DFT results

crystal, case, theory, remark, ⁷¹Ga C_Q [MHz]
amorphous Ga-Zn-O with Ga:Zn = 1:1, "Ga atom (bonded to 4 O; 3.60 Å from the defect) at interstitial H (charge -1; as a hydroxyl; nearest metals Zn at 2.4 Å, Zn at 2.5 Å, Ga at 2.6 Å, Ga at 2.8 Å and Zn at 3.0 Å)", LAK on r2SCAN geometries, such values missed their lab check; a learned potential made the glass; metals trap two of the electrons; includes a lasting rearrangement of the glass, -16.2